Calculated properties

RaSrTa4N8 (P-31m, No. 162) was studied in HSE06, where its calculated least direct gap equals 3.82 eV. Within HSE06, CaTa3NbO11 (P6322, No. 182) is found to have a calculated least direct gap of 4.84 eV. Within HSE06, MgHgZn2S4 (I-4) is found to have a calculated least direct gap of 2.61 eV. Within r²SCAN, Sr3Sc4O9 (R3, No. 146) is found to have a calculated least direct gap of 4.12 eV.